the gas-phase dissociative ionization e⁻ + CH3CO → CMe⁺ + O + 2 e⁻, parent molecule: acetyl radical | PBE0-D3(BJ)//ωB97X-D3(BJ) (remark: not checked against measurements) | thermochemical threshold at 0 K 16.44 eV
gas-phase dissociative ionization e⁻ + SnMe3(OH) → SnMe2(OH) + CH3⁺ + 2 e⁻ | CCSD(T)//ωB97X-D3(BJ) (remark: not checked against measurements) | thermochemical threshold at 0 K 12.77 eV
gas-phase dissociative ionization e⁻ + TaF4(OiPr) → TaF3(OiPr)⁺ + F + 2 e⁻ | r2SCAN-D4//ωB97X-D3(BJ) (remark: not checked against measurements) | thermochemical threshold at 0 K 12.46 eV
the gas-phase dissociative ionization e⁻ + MeN=CH2 → CH3NCH + H⁺ + 2 e⁻, parent molecule: N-methylmethanimine | r2SCAN-D4//ωB97X-D3(BJ) | thermochemical threshold at 0 K 17.54 eV
the gas-phase ion-pair formation e⁻ + RhOBr → RhBr⁺ + O⁻ + e⁻ | B2GP-PLYP-D3(BJ)//ωB97X-D3(BJ) (remark: not checked against measurements) | thermochemical threshold at 0 K 11.40 eV
gas-phase dissociative ionization e⁻ + BEtCl2 → BCl2⁺ + C2H5 + 2 e⁻ | B2GP-PLYP-D3(BJ)//ωB97X-D3(BJ) (remark: not checked against measurements) | thermochemical threshold at 0 K 11.61 eV
gas-phase electron–AsOF₃ collision process yielding the AsOF₂⁺ fragment ion, a neutral F atom and 2 free electrons | PBE0-D3(BJ)//ωB97X-D3(BJ) (remark: not checked against measurements) | thermochemical threshold at 0 K 15.20 eV
the gas-phase dissociative electron attachment e⁻ + AlF2Br → AlF2⁻ + Br | CCSD(T)//ωB97X-D3(BJ) (remark: not checked against measurements) | thermochemical threshold at 0 K 2.28 eV
gas-phase dissociative ionization e⁻ + AuMe → Au⁺ + CH3 + 2 e⁻ | ωB97M-V//ωB97X-D3(BJ) (remark: not checked against measurements; unsure, as CCSD(T) disagrees) | thermochemical threshold at 0 K 11.41 eV
EI fragmentation SnH₃(NCO) + e⁻ → [NCO]⁺ + SnH₃ + 2e⁻ (gas phase) | PBE0-D3(BJ)//ωB97X-D3(BJ) (remark: not checked against measurements) | thermochemical threshold at 0 K 15.55 eV
gas-phase ion-pair formation e⁻ + 1-C4H8 → allyl⁺ + CH3⁻ + e⁻, parent molecule: 1-butene, allyl: allyl radical | ωB97M-V//ωB97X-D3(BJ) (remark: not checked against measurements) | thermochemical threshold at 0 K 11.14 eV
gas-phase ion-pair dissociation e⁻ + GaH(OH₂) → Ga(OH₂)⁺ + H⁻ + e⁻ | ωB97M-V//ωB97X-D3(BJ) (remark: not checked against measurements) | thermochemical threshold at 0 K 7.17 eV
WS⁻ formation by electron attachment to gas-phase WSCl with loss of a neutral chlorine atom | PBE0-D3(BJ)//ωB97X-D3(BJ) (remark: not checked against measurements; includes a large, rough spin-orbit shift; a ground state's spin is unsure) | thermochemical threshold at 0 K 3.30 eV
gas-phase electron–CoO₂ collision process yielding the CoO⁺ fragment ion, a neutral O atom and 2 free electrons | B2GP-PLYP-D3(BJ)//ωB97X-D3(BJ) (remark: not checked against measurements; a ground state's spin is unsure) | thermochemical threshold at 0 K 12.04 eV
the gas-phase dissociative electron attachment e⁻ + nHexNH2 → NH2CH2CH2CH2CH2 + C2H5⁻, parent molecule: hexylamine | r2SCAN-D4//ωB97X-D3(BJ) (remark: not checked against measurements) | thermochemical threshold at 0 K 3.76 eV
the gas-phase dissociative electron attachment e⁻ + Mo(O)MeCl → Mo(O)Me⁻ + Cl | B2GP-PLYP-D3(BJ)//ωB97X-D3(BJ) (remark: not checked against measurements; a ground state's spin is unsure; spin-contaminated) | thermochemical threshold at 0 K 3.73 eV